r²SCAN+rVV10 run on dimerized Ge(100)-(2×1) with one terminal Ge-Br bond per dimer atom, etch step (*Ge)2GeBr2 + HBr(g) → (*Ge)GeBr3 + *GeH (HBr breaking the Ge-Ge back bond; once the site has reacted with 1 HBr), simulation cell of 1.28 nm² (remark: includes the strain of a crowded layer) finished: change Δp in the outward component of the cell's electric dipole moment from the starting surface to the activated complex = 0.12 e Å, partial atomic charge (Hirshfeld) of the reacting Br in the transition structure = 0.07 e, partial atomic charge (Hirshfeld) of the reacting H in the transition structure = 0.00 e, Δμ_⊥ per cell (initial surface → adsorbed products, outward positive) = 0.03 e Å